DFT results

| Formula | Space group | Case | Functional | Mean atomic volume [A^3/atom] |
|---|---|---|---|---|
| Y$_8$Te$_3$ | R$\bar{3}$m | 4 GPa | DFT (PBEsol) | 28 |